The reaction Hf(MeCp)2Me(OMe) → Hf(MeCp)2(OMe)* + Me* (Hf(MeCp)2Me(OMe) = methoxo(methyl)bis(methylcyclopentadienyl)hafnium) on bare Mo(110) (1.12 nm² cell, gas at 10 Pa) was studied in transition-state theory on optB88-vdW//r2SCAN+rVV10 (remark: r2SCAN+rVV10 missed its lab check on sticking probabilities; crowded by its periodic images; the adsorbed molecule has a nearly broken bond; with estimated vibrations), where its log10 of the site-normalized net reaction rate in s⁻¹ at 150 °C, with competing channels neglected equals 1.8, its log10 of the site-normalized net reaction rate in s⁻¹ at 250 °C, with competing channels neglected equals 3.6, its log10 of the site-normalized net reaction rate in s⁻¹ at 350 °C, with competing channels neglected equals 4.0 and its log10 of the site-normalized net reaction rate in s⁻¹ at 450 °C, with competing channels neglected equals 4.0.
The solute Au on the (0001) surface of Ru (P6_3/mmc, No. 194) (stepped (01-19), unreconstructed, step type: A (close-packed, square microfacet), step sequence: alternating A/B, avg. terrace width: 10.5 Å, Au line density: 1 per 8.1 Å of step) was studied in PBEsol (remark: not checked against measurements), where its step binding energy (most stable step site vs. most stable terrace site, positive if the step is favored) equals 0.32 eV, its change in step formation energy per unit length when Au moves from a terrace site to a step site equals -39 meV/Å, its log10 enrichment factor of the preferred step site over the preferred terrace site from dilute-limit Boltzmann statistics at 25 °C equals 5.3, its log10 enrichment factor of the preferred step site over the preferred terrace site from dilute-limit Boltzmann statistics at 200 °C equals 3.4 and its log10 enrichment factor of the preferred step site over the preferred terrace site from dilute-limit Boltzmann statistics at 400 °C equals 2.4.
Within optB88-vdW//rev-vdW-DF2, MoCl4(ads) → MoCl3(ads) + Cl(ads) on Si-terminated tetragonal MoSi2(112) (remark: the same calculation in rev-vdW-DF2 missed its lab check; the barrier may be too low, as DFT didn't follow the whole path; it probably has a faster way to split) is found to have an activation barrier relative to the adsorbed reactant of 0.04 eV and a saddle-point energy with respect to the gaseous reactant of -2.65 eV.
Within harmonic transition-state theory on rev-vdW-DF2, the loss of one H atom from adsorbed CoHCl to the Co(0001) surface, leaving CoCl* and H* (remark: this method missed its lab check on barriers) is found to have a log10 of the rate constant of the forward reaction in s⁻¹ at 200 °C of 11.4, a log10 of the rate constant of the forward reaction in s⁻¹ at 300 °C of 11.7, a log10 of the rate constant of the forward reaction in s⁻¹ at 400 °C of 11.9 and a 300 °C reverse rate constant per site at unit coverages, log10(k/s⁻¹) of 11.3.
free-standing pentagonal PdSe2 ML with Y on one Pd site was studied in r2SCAN+rVV10 (remark: such values missed their lab check), where its donor level (1+/0) above Ev equals 0.49 eV, its donor level (1+/0) below Ec equals 1.12 eV, its defect level ε(+1/0) with respect to the vacuum level equals -5.12 eV, its acceptor level (0/1-) above Ev equals 1.02 eV, its acceptor level (0/1-) below Ec equals 0.59 eV and its defect level ε(0/-1) with respect to the vacuum level equals -4.59 eV.
Within HSE06, B on As's site in monoclinic As2Se3 (P21/c) (on the 4e site with 3 Se neighbours at a mean 2.42 Å, with the pure elements as reservoirs) (remark: not checked against measurements) is found to have a defect formation energy at mid-gap of 0.59 eV, a defect charge state q (EF at midgap) of 0.00 e and an E_f(q = 0, EF = E_VBM) of 0.59 eV.
A substitutional Sn impurity at the Al site (Sn_Al) in ordered In0.125Al0.875N (Cm, No. 8) (atomically ordered alloy, substitution at the 2a Wyckoff site, 4 neighbouring N atoms, average site–N distance 1.91 Å, atoms exchanged with the pure elements) was studied in rev-vdW-DF2 with HSE06 band edges (remark: not checked against measurements), where its defect formation energy at mid-gap equals 3.63 eV and its defect charge state q (EF at midgap) equals 1 e.
An In atom (bonded to 6 O; to 5 O without the defect; 2.61 Å from the defect) at interstitial H (charge +1; as a hydroxyl; nearest metals In at 2.6 Å, In at 2.6 Å, In at 3.0 Å, Ga at 3.2 Å and In at 3.8 Å) in amorphous indium gallium zinc oxide with an atomic ratio of In:Ga:Zn = 3:1:1 was studied in r²SCAN (remark: not checked against measurements; a learned potential made the glass; without the cell's charged background, about 0.2 eV higher per unit of positive charge; with the core hole its sign may differ), where its initial-state In 1s core-level binding energy shift relative to the In average in the defect-free film equals 0.12 eV and its In 1s BE shift (initial state only, same atom, defective minus pristine) equals 0.21 eV.
the gas-phase dissociation Ru(allyl)Br(CO)2⁻ → Ru(allyl)(CO)2⁻ + Br was studied in ωB97M-V//ωB97X-D3(BJ) (remark: not checked against measurements), where its dissociation energy at 0 K equals 2.98 eV.
Within r2SCAN+rVV10, the reaction [C5H8O2]H* + RuO4 → [C5H8O2]ORuO2(OH)* at a full inhibitor layer of pivalic acid (bound by tBuCOOH + NH2* → C5H9O2* + NH3; 3.4 per nm²) on amorphous Si3N4 surface with 4.3 NH2 nm⁻² and 4.3 NH nm⁻² (lateral cell area: 1.16 nm²) (remark: an unconfirmed saddle; one patch of a glass that a learned potential made; the slab has a lower form) is found to have a Bader charge on the reacting C atom in the transition state of -0.07 e and a Bader charge on the reacting H atom in the transition state of 0.43 e.
Within PBEsol on rescaled r2SCAN geometries, a free-standing 1.11 nm thick (0001) film of MoP (P-6m2, No. 187) (7 atomic layers, Mo-terminated on both sides, ordered N adlayer of 5.5 atoms/nm² on the top surface, T = 300 K, transport along [11-20]) (remark: not checked against measurements) is found to have a ballistic conductance per unit width at E − EF = -0.2 eV of 7.55 G₀/nm, a ballistic conductance per unit width at E − EF = -0.1 eV of 7.10 G₀/nm, a ballistic conductance per unit width at E − EF = +0.1 eV of 6.27 G₀/nm and a ballistic conductance per unit width at E − EF = +0.2 eV of 5.30 G₀/nm.
Tricarbonyl(trimethylenemethane)ruthenium adsorbed on a full inhibitor layer of acetic acid (bound by AcOH + OH* → C2H3O2* + H2O; 3.4 per nm²) on amorphous WO3 with 4.1 × 10¹⁴ OH/cm² (model of W native oxide) (lateral cell area: 1.46 nm²) was studied in r2SCAN+rVV10 (remark: not checked against measurements; one patch of a glass that a learned potential made), where its molecular adsorption energy (negative if bound) equals -0.78 eV.